Q: What does r2SCAN+rVV10 give for CaGe₂O₅ [P1̄, triclinic]?
A: The energy of formation is -2.35 eV per atom.

Q: What does DFT (r2SCAN) give for BaGa₂Si₄ [Cmcm, orthorhombic] (no spin)?
A: The energy of formation is -0.27 eV per atom.

Task: estimate the DFT (r2SCAN) result for Ni5Cu2Be5Zn2 [P4/mmm].
Answer: energy of formation -0.33 eV per atom

Task: estimate the r2SCAN+rVV10 result for C4H11NBr2 [Pnma].
Answer: energy of formation -0.20 eV per atom

Task: estimate the DFT (r2SCAN) result for MgAl2TiN4 [Pmn21].
Answer: energy of formation -1.52 eV per atom

Experimentally, ZrI3 (phase not stated) has a formation enthalpy of -397.48 kJ/mol, or -1.0299 eV/atom (298 K).
Q: What does r2SCAN+rVV10 give for ZrI₃ [Pmmn, orthorhombic]?
A: The energy of formation is -1.11 eV per atom.

Task: estimate the hybrid DFT (HSE06) result for Ge7Se [C2/m].
Answer: energy of formation 0.00 eV per atom

Q: What does r2SCAN+U give for Na₂CuZrO₄ [C2/m, monoclinic]?
A: The energy of formation is -2.31 eV per atom.